1. Y3GaN (space group R-3m), Si substituting for Ga, 1 in 7: r²SCAN electronic density of states near the Fermi level (within about 0.4 eV) 0.391 states/eV per atom
2. InNTi2 MAX phase, Cd_{In}, 1-in-8 replacement: DFT-LDA electronic density of states near the Fermi level (within about 0.4 eV) 0.525 states/eV per atom
3. SnSi5 (space group P3m1), neutral Si-on-Sn antisite (site 2 of 2), 36-atom cell: GGA-PBEsol electronic density of states near the Fermi level (within about 0.4 eV) 0.102 states/eV per atom
4. TaNb4Cu4Si4 (space group I4/m): HSE electronic density of states near the Fermi level (within about 0.4 eV) 0.239 states/eV per atom